| compound | method | mixing enthalpy with respect to F-43m InAs and F-43m AlAs [meV/atom] |
|---|---|---|
| CuAu-ordered AlInAs2 | LDA | 9.436 |